{"compound": "purple plague (AuAl2)", "system": "Mo at the Au position (Mo_Au), dopant: Mo, 6.25%", "method": "PBEsol+DMFT", "largest lasting moment of a d shell in the paramagnet [μB]": 0.524, "largest instantaneous moment of a d shell [μB]": 1.767}
{"compound": "vanadium (V)", "space_group": "No. 223", "system": "(001) slab, 6.5-Å-thick slab", "method": "PBEsol+DMFT", "largest lasting moment of a d shell in the paramagnet [μB]": 1.119, "largest instantaneous moment of a d shell [μB]": 2.293, "mass enhancement of the quasiparticles": 1.637}
{"compound": "DyFe4Si2(100) surface", "space_group": "No. 136", "system": "10.4-Å-thick slab", "method": "PBEsol+DMFT", "largest lasting moment of a d shell in the paramagnet [μB]": 1.712, "largest instantaneous moment of a d shell [μB]": 2.302}
{"compound": "Fe3SnC", "space_group": "No. 221", "method": "PBEsol+DMFT", "largest lasting moment of a d shell in the paramagnet [μB]": 0.623, "largest instantaneous moment of a d shell [μB]": 1.817}